Computed values

DFT-PBE predicts that ordered Ba0.5Ca0.5ZrO3 [Amm2] (remark: doubtful: it includes the strain energy of another functional's geometry) has a relative energy E_rel vs. the P4/mmm (form 1) polymorph of -23.05 meV/atom.